237Np Mössbauer spectroscopy of CsNaNpTe3 (space group P21/m) was studied in r2SCAN+rVV10, where its chemical isomer shift of neptunium with respect to NpAl2 equals 4 mm/s. Within r2SCAN+rVV10, the 237Np Mössbauer spectrum of K3NpSb2Te6 (space group C2/m) is found to have a chemical isomer shift of neptunium with respect to NpAl2 of 23 mm/s. Within r2SCAN+rVV10, 237Np Mössbauer spectroscopy of K2LiNpSe4 (space group P2/m) is found to have a chemical isomer shift of neptunium with respect to NpAl2 of -12 mm/s. Within r2SCAN+rVV10, 237Np Mössbauer spectroscopy of Cs2NpSnTe4 (space group P2/m) is found to have a chemical isomer shift of neptunium with respect to NpAl2 of 7 mm/s. 237Np Mössbauer spectroscopy of Rb3Sr2NpTe6 (space group C2/m) was studied in r2SCAN+rVV10, where its chemical isomer shift of neptunium with respect to NpAl2 equals -1 mm/s. Within r2SCAN+rVV10, 237Np Mössbauer spectroscopy of Cs4YNp3S8 (space group R-3m) is found to have a chemical isomer shift of neptunium with respect to NpAl2 of 22 mm/s. 237Np Mössbauer spectroscopy of Cs2CeNp3O12 (space group R-3m) was studied in r²SCAN, where its chemical isomer shift of neptunium with respect to NpAl2 equals -62 mm/s. 237Np Mössbauer spectroscopy of K2PaNpN4 (space group P2/m) was studied in r²SCAN, where its chemical isomer shift of neptunium with respect to NpAl2 equals -25 mm/s. 237Np Mössbauer spectroscopy of Tl2CeNp2S6 (space group C2/m) was studied in r2SCAN+rVV10, where its chemical isomer shift of neptunium with respect to NpAl2 equals 13 mm/s. Within r2SCAN+rVV10, 237Np Mössbauer spectroscopy of Sr2NpSe4 (space group Pbam) is found to have a chemical isomer shift of neptunium with respect to NpAl2 of 0.00 mm/s. The 237Np Mössbauer spectrum of K4YNp3Se8 (space group R-3m) was studied in r2SCAN+rVV10, where its chemical isomer shift of neptunium with respect to NpAl2 equals 24 mm/s. Within r²SCAN, 237Np Mössbauer spectroscopy of K2InNpO6 (space group Fm-3m) is found to have a chemical isomer shift of neptunium with respect to NpAl2 of -81 mm/s and a quadrupole coupling eQV_zz at the Np site of 0.00 mm/s. 237Np Mössbauer spectroscopy of K4MnNp3O12 (space group Im-3m) was studied in r²SCAN, where its chemical isomer shift of neptunium with respect to NpAl2 equals -60 mm/s. Within r²SCAN, the 237Np Mössbauer spectrum of CaNpF6 (space group Fm-3m) is found to have a chemical isomer shift of neptunium with respect to NpAl2 of -6 mm/s and a quadrupole coupling eQV_zz at the Np site of 0.00 mm/s. Within r²SCAN, the 237Np Mössbauer spectrum of Li2Fe2NpO6 (space group C2/m) is found to have a chemical isomer shift of neptunium with respect to NpAl2 of -54 mm/s. Within r²SCAN, 237Np Mössbauer spectroscopy of NaCaNpBr6 (space group P-31c) is found to have a chemical isomer shift of neptunium with respect to NpAl2 of 29 mm/s.